At the r²SCAN molecular dynamics level, the recoil ejection of Cl from the surface of initially clean Cu(111) with 6.1 Cl atoms added per nm² (outermost Cl atom with 3 Cl-Cu bonds to the surface, recoil along the outward surface normal, 0.66 nm² cell, 0 K) (remark: this method missed its lab check on differences between elements' cohesive energies; from the kinematics of one elastic head-on hit from behind, so not a sputtering threshold) shows a He ion energy required to give the threshold recoil in a head-on elastic collision of 10.0 eV, a Ne ion energy required to give the threshold recoil in a head-on elastic collision of 3.94 eV, an Ar ion energy required to give the threshold recoil in a head-on elastic collision of 3.66 eV, a Kr ion energy required to give the threshold recoil in a head-on elastic collision of 4.36 eV, a Xe ion energy required to give the threshold recoil in a head-on elastic collision of 5.44 eV and a critical electron-beam energy for recoil ejection of 55.8 keV.